Calculated properties

crystal	symmetry	theory	remark	net magnetic moment μ [μB per atom]
HoPdCu4	Cmmm	r2SCAN	4f moments left out	0.00
Al3Ca2Ba2Si3	#38	PBE	-	0.00
TlGaF4	C2/c	r2SCAN+rVV10	-	0.00
MnNdPO	#129	r2SCAN	4f moments left out	0.00
Ti5Mn10Al27Pb5	P4mm	r2SCAN	the magnetic order is undecided	0.12
Cu10Ca2H	#38	r2SCAN	-	0.00
ZnMgO2	#59	r2SCAN	-	0.00
LaPb2O3I	#11	HSE06+D3	-	0.00
ThGeS	#139	PBE	-	0.00
Nb2Mg4O9	#165	r2SCAN	-	0.00
Nb2Y3Si3	#193	PBE	-	0.00
Al6SrBa	#38	r2SCAN	-	0.00
Cd3Ag2Cl8	#166	r2SCAN+rVV10	-	0.00
Ni3Ta2Si	#194	r2SCAN	-	0.48
Cu3TlSe2	#160	r2SCAN	-	0.00
Al4Pa	#65	r2SCAN	-	0.00